Simulation summary

r2SCAN predicts that YCoPdSi2 [#119] has an electric field gradient (EFG) Vzz at yttrium nuclei of -1.05 ×10²¹ V/m², an yttrium electric field gradient (EFG) asymmetry parameter of 0.03, an electric field gradient (EFG) Vzz at cobalt nuclei of -0.81 ×10²¹ V/m², a cobalt electric field gradient (EFG) asymmetry parameter of 0.06, a magnitude of the Co quadrupole coupling constant of 8.27 MHz and a highest Co NQR frequency of 1.77 MHz.
r2SCAN gives MnFe6Al5 [#65] an electric field gradient (EFG) Vzz at manganese nuclei of -2.81 ×10²¹ V/m², a manganese electric field gradient (EFG) asymmetry parameter of 0.90, a magnitude of the Mn quadrupole coupling constant of 22.4 MHz and a highest Mn NQR frequency of 6.04 MHz.
r²SCAN+rVV10 shifted to the HSE06 gap gives CaSn2P2 [#194] a calculated offset of the absorption onset above the band gap of 1.07 eV, a direct absorption onset at α = 10 μm⁻¹ of 2.36 eV, a direct-transition absorption coefficient α(589 nm) of 2.4 per μm and a theoretical maximum power conversion efficiency of a 0.5 μm thick solar cell from direct absorption of 8.4 %.
r²SCAN+U+rVV10 gives CsKCuCl4 [#11] a mean Bader basin volume V_Bader of Cs of 37.5 Å3, a mean Bader basin volume V_Bader of K of 20.9 Å3, a mean Bader basin volume V_Bader of Cu of 12.4 Å3 and a mean Bader basin volume V_Bader of Cl of 32.6 Å3.
r²SCAN shifted to the HSE06 gap predicts that Ag2PuF6 [#71] has a calculated offset of the absorption onset above the band gap of 0.11 eV, a direct absorption onset at α = 10 μm⁻¹ of 3.77 eV, a direct-transition absorption coefficient α(589 nm) of 0.00 per μm and a theoretical maximum power conversion efficiency of a 0.5 μm thick solar cell from direct absorption of 7.6 %.
r2SCAN gives Th5Pb3 [#193] a 6d-projected local density of states at the Fermi level per eV per thorium atom of 0.69, a 5f-projected local density of states at the Fermi level per eV per thorium atom of 0.20, a 6s-projected local density of states at the Fermi level per eV per lead atom of 0.005 and a 6p-projected local density of states at the Fermi level per eV per lead atom of 0.11.
r2SCAN gives YMgAgGa [#216] a colour parameter L* of 77, a CIE 1976 a* coordinate of 0.00, a colour coordinate b* of -4 and a metric chroma C*ab of 4.
r²SCAN+rVV10 gives Cs3AlAs2 [P21/c] a me* (DOS) of 0.31 m0, an electron effective density of states (Nc) at 300 K of 4.3e+18 cm^-3, an energy difference between the first and second conduction bands of 0.41 eV, an effective hole mass of 7.2 m0, a hole DOS effective mass of 5.9 m0 and a NV (300 K) of 3.6e+20 cm^-3.
r2SCAN gives KC4O2F2 [#13] an average Bader charge of K of 0.90 e, an average Bader charge of C of 0.76 e, an average Bader charge of O of -1.29 e and an average Bader charge of F of -0.67 e.
r2SCAN predicts that Sc4Rh2Zn [#166] has a 3d-projected electron count per Sc site in the occupied bands of 1.9, a scandium 3d band centre (filled states only, Fermi level at zero) of -1.91 eV, a 4d-projected electron count per Rh site in the occupied bands of 8.5, a rhodium 4d band centre (filled states only, Fermi level at zero) of -2.83 eV, a 3d-projected electron count per Zn site in the occupied bands of 9.9 and a zinc 3d band centre (filled states only, Fermi level at zero) of -7.40 eV.
r2SCAN predicts that CuZn3Al12 [#123] has an ε1 at 633 nm of -31 and an imaginary part of the relative permittivity at 633 nm of 39.
r2SCAN gives V2Fe3Zn2 [Cmmm] a calculated band gap of 0.00 eV.
r²SCAN+U predicts that cubic SrMn7O12 has a density of electronic states at εF of 0.12 per eV per atom.
r2SCAN gives Y2NS [R-3m] a 4d-projected electron count per Y site in the occupied bands of 1.7, an yttrium 4d band centre (filled states only, Fermi level at zero) of -3.62 eV, a 2p-projected electron count per N site in the occupied bands of 4.2, a nitrogen 2p band centre (filled states only, Fermi level at zero) of -3.86 eV, a 3p-projected electron count per S site in the occupied bands of 4.7 and a sulfur 3p band centre (filled states only, Fermi level at zero) of -5.03 eV.
r²SCAN+rVV10 gives RbInHfCl6 [#163] an average Bader charge of Rb of 0.89 e, an average Bader charge of In of 0.85 e, an average Bader charge of Hf of 2.50 e and an average Bader charge of Cl of -0.71 e.
r2SCAN predicts that Zr5Ir2Bi2 [#64] has an interband ε2 averaged over 800–2500 nm of 31.